| compound | system | functional | remark | result |
|---|---|---|---|---|
| W_4 on clean ZrN(100) | most favorable stacked or standing-up configuration | r2SCAN+rVV10 | - | smallest W-W separation within the cluster 2.37 Å; shortest bond length to surface N 2.09 Å; Bader net charge on the supported cluster (positive = electron-deficient) -0.99 e; Hirshfeld net spin population N↑ − N↓ of the cluster 2.0 μ_B; cluster–substrate binding energy excluding the relaxation of the detached cluster (positive = bound) 9.21 eV |
| amorphous WO3 with 4.1 OH/nm² (model of the native oxide on W) | tetrakis(dimethylamido)hafnium adsorbed on a full inhibitor layer of (dimethylamino)trimethylsilane (bound by SiMe3(NMe2) + H* → SiC3H9* + C2H7N; 2.7 per nm²), simulation cell cross-section 1.46 nm² | r2SCAN+rVV10 | not checked against measurements; one patch of a glass that a learned potential made | ΔE_ads for the molecularly adsorbed state (negative = stable) -0.67 eV |